Calculated properties

[r²SCAN] monoclinic Ba₂RhNpS₆ (C2/m), Mössbauer hyperfine parameters of 237Np: Np isomer shift δ (vs. NpAl₂) = -19 mm/s
[r²SCAN] monoclinic Pd₈Al₂S (C2/m): ħω_p = 3.53 eV, root-mean-square Fermi velocity = 4.35 ×10⁵ m/s, figure of merit ρ_0λ = 18.7 ×10⁻¹⁶ Ω m², min. plasma freq. = 2.68 eV, largest principal value of ω_p = 4.50 eV, resistivity–mean free path product along the best axis = 12.5 ×10⁻¹⁶ Ω m²
[r²SCAN] monoclinic Y₂Sc₂BCl₅ (C2/m): free-carrier plasma energy without interband screening = 2.14 eV, minimum unscreened plasma energy over polarizations = 0.83 eV, lowest plasmon excitation energy = 1.32 eV, above-plasmon transparency window width = 0.00 eV, solar absorptance of an opaque sample = 71 %, VLT (10 nm film) = 55 %
[r²SCAN] tetragonal La₅AuAl₁₉ (I4mm): orbital-resolved DOS at E_F for La 5d (eV⁻¹ per La atom) = 0.88, orbital-resolved DOS at E_F for La 4f (eV⁻¹ per La atom) = 0.18, orbital-resolved DOS at E_F for Au 5d (eV⁻¹ per Au atom) = 0.052, orbital-resolved DOS at E_F for Al 3p (eV⁻¹ per Al atom) = 0.23
[r²SCAN+U] monoclinic CaCoTeO₆ (C2): mean local plus induced spin moment per Co atom = 1 μ_B
[r²SCAN+U] triclinic RbFeAs₂O₇ (P-1): V/N = 14.8 A^3/atom
[r²SCAN] orthorhombic Cs₄Zn₂PbGe (Amm2): m_e* along c = 0.34 m_e, effective electron mass in the b direction = 0.36 m_e, electron effective mass along [100] = 0.38 m_e
[r²SCAN+rVV10] triclinic C₅H₉CdClN₂S₃ (P-1): m_dh* = 5.8 m_e, effective valence band density of states (300 K) = 3.5e+20 per cm³, energy spacing of the two uppermost valence bands = 0.03 eV
[r²SCAN+rVV10] monoclinic Sr₂LaIn₂Sb₄ (C2/m): average Bader volume of Sr = 22.0 Å³, average Bader volume of La = 24.4 Å³, average Bader volume of In = 25.5 Å³, average Bader volume of Sb = 43.5 Å³
[r²SCAN] tetragonal Ba₂Pt₃AgZn₄ (P-4m2): imaginary part of the interband dielectric function at 0.5 eV = 61, imaginary part of the interband dielectric function at 0.75 eV = 41, imaginary part of the interband dielectric function at 1 eV = 34, imaginary part of the interband dielectric function at 1.25 eV = 30, imaginary part of the interband dielectric function at 1.5 eV = 25, imaginary part of the interband dielectric function at 2 eV = 13
[r²SCAN+rVV10] triclinic TlAuI₆ (P-1): E_f = -0.21 eV atom⁻¹
[r²SCAN+rVV10] monoclinic BaScTe₃ (C2/m): average Bader volume of Ba = 30.9 Å³, average Bader volume of Sc = 12.3 Å³, average Bader volume of Te = 46.0 Å³